Computed values

compound & symmetry & system & method & remark & result & experiment \\
\hline
rhombohedral CdPbSeTe & R3m & neutral Cd vacancy, 28-atom cell & r2SCAN meta-GGA & - & avg. 1NN radial relaxation around the defect (+ outward, − inward) 0.126 angstrom; largest atomic shift in the host crystal 0.226 angstrom & - \\
Pt2Al3 & P-3m1 & (10-10) surface, 10.9 Å film & DFT (PBE) & - & electron work function 4.72 eV & - \\
trigonal CGeSi$_{2}$ & P3m1 & - & DFT-LDA & - & DOS near E$_{F}$ (about ±0.4 eV) 0.153 states/eV per atom & - \\
trigonal CdMgO$_{3}$Zn & P3m1 & - & DFT (PBE) & - & elastic constant C$_{33}$ 206.3 GPa; elastic constant C$_{44}$ 26.28 GPa & - \\
NiSi$_{2}$Ti & - & slab cut parallel to the (100) plane, about 8 Å thick (on the ordered crystal's own axes), with Nb for the outermost Ti & DFT (PBE) & - & DOS near E$_{F}$ (about ±0.2 eV) 0.522 states/eV per atom & - \\
trigonal Se$_{4}$SnTa & P$\bar{3}$m1 & Nb-for-Ta substitution, 16.7% Nb & PBE+D3(BJ) & doubtful & DOS near E$_{F}$ (about ±0.4 eV) 0.552 states/eV per atom & - \\
orthorhombic Ge$_{7}$Si & Pmn2$_{1}$ & neutral Ge vacancy (site 2 of 7), 32-atom cell & r2SCAN meta-GGA & doubtful & total spin magnetic moment of the cell 0.242 μB; largest on-site spin moment 0.023 μB & - \\
rhombohedral BiSbSe$_{3}$ & R3m & two-dimensional (2D) nanosheet, 3 layers & PBE+D3(BJ) & - & mean nearest-neighbor separation 2.863 angstrom; z$_{max}$ − z$_{min}$ of the atomic positions 25.88 angstrom; average spacing between adjacent layers 9.463 angstrom & - \\
orthorhombic CGe$_{3}$Si$_{3}$Sn & Pmm2 & neutral Si-on-Sn antisite, 32-atom cell, from the pure elements & PET-OMat-S (machine-learned potential) & - & formation energy -0.52 eV & - \\
monoclinic Bi$_{2}$Sb$_{2}$Se$_{3}$Te$_{3}$ & Cm & neutral interstitial O, 30-atom cell, from the pure elements & r²SCAN+D3(BJ) & doubtful: it includes the strain energy of another functional's geometry & formation energy -0.66 eV & - \\
wurtzite AlP & P63mc & (11-20) surface, 11.6 Å film & WC & - & E$_{vac}$ − E$_{VBM}$ 5.78 eV & - \\
Al2PAs & P-4m2 & Ge substituting for P, 25% Ge & DFT (PBE) & - & unit-cell parameter a 3.970 angstrom; lattice parameter c 11.53 angstrom; mean distance between the dopant and its 4 nearest neighbours 2.495 angstrom; change in average atomic volume 2.257 % & - \\
monoclinic N$_{2}$P$_{2}$Sn$_{3}$ & P2$_{1}$/m & C-for-P substitution (5-fold site), 1 in 8 & DFT (PBEsol) & - & unit-cell parameter a 8.049 angstrom; lattice parameter b 3.877 angstrom; lattice parameter c 9.331 angstrom; mean distance between the dopant and its 5 nearest neighbours 2.371 angstrom; change in average atomic volume -3.156 % & - \\
rhombohedral CdInO$_{4}$Sc(11$\bar{2}$0) surface & R3m & 8.5 Å film & DFT (PBEsol) & - & electron affinity (EA) 3.79 eV & - \\
indium mononitride & - & slab cut parallel to the (10$\bar{1}$0) plane, about 12 Å thick, with Al for the outermost In & DFT (PBEsol) & - & mean nearest-neighbor separation 2.016 angstrom; z$_{max}$ − z$_{min}$ of the atomic positions 9.511 angstrom; distance from a substituted site to the nearest host atom in the film 1.785 angstrom & - \\
tetragonal BrFPb & P4/nmm & Te-for-Br substitution, 1 in 8 & MACE-MPA-0 (machine-learned potential) & - & substitutional energy 1.92 eV & - \\
C15 Ir$_{2}$Y & Fd$\bar{3}$m & Ag-for-Ir substitution, 1 in 16 & SCAN & - & DOS near E$_{F}$ (about ±0.4 eV) 0.670 states/eV per atom & - \\
zinc-blende mercury(II) telluride(110) surface & - & 11.5 Å film & DFT (PBE) & - & E$_{vac}$ − E$_{VBM}$ 4.47 eV & HgTe (F-43m): ionisation energy 5.5 eV (photoelectric threshold) \\
trigonal Cd$_{2}$SeTe & P3m1 & neutral Se vacancy (site 3 of 3), 36-atom cell & DFT (PBE) & - & calculated largest spacing between adjacent energy levels near the Fermi level 0.366 eV; calculated energy gap between occupied and unoccupied states 0.366 eV & - \\
orthorhombic AsIn$_{2}$P & C222 & S-for-As substitution, under +1% of biaxial strain in the (110) plane ({100} on the underlying cubic axes), 1 in 8 & DFT (PBEsol) & doubtful: it includes the strain energy of another functional's geometry & substitutional energy -0.37 eV & - \\
trigonal Ge$_{5}$Si & P3m1 & neutral Ge-on-Si antisite, 24-atom cell & DFT (PBEsol) & - & avg. 1NN radial relaxation around the defect (+ outward, − inward) 0.036 angstrom; largest atomic shift in the host crystal 0.043 angstrom & - \\
Ni & Fm-3m & (111) surface, 8.0 Å film & DFT (PBE) & - & electron work function 5.11 eV & work function 5.22 eV (fcc, single crystal, (111) face, thermionic emission) \\
BiS$_{3}$Sb & - & two-dimensional (2D) nanosheet & LAK & - & average electron effective mass 0.19 m_e & - \\
trigonal CdGeI$_{6}$ & P312 & two-dimensional (2D) nanosheet, 3 layers & PBE+D3(BJ) & - & E$_{vac}$ − E$_{VBM}$ 5.97 eV & - \\